Simulation summary

| Formula | Space group | Method | Small-sphere absorption in water over the 400–700 nm range [μm²/μm³] | Small-sphere absorption in water over the 700–1350 nm range [μm²/μm³] |
|---|---|---|---|---|
| Ca2Pd6As2P3 | I4/mmm | r²SCAN | 21 | 9.4 |
| intermetallic Hf3TaAl8 | R3m | r²SCAN | 11 | 4.3 |
| intermetallic Ca2Pd4AgGa3 | P-4m2 | r²SCAN | 28 | 4.3 |
| intermetallic Ca2Zn4In3Ga | P-4m2 | r²SCAN | 14 | 6.2 |
| Ca2PdPt4Ga3 | P-4m2 | r²SCAN | 20 | 5.1 |
| ytterbium gold silicide YbAu2Si2 | I4/mmm | r²SCAN | 15 | 8.2 |
| intermetallic Sc3NiPt2 | P-3m1 | r²SCAN | 27 | 6.6 |
| LaY2MgN | P4/mmm | r²SCAN | 22 | 7.5 |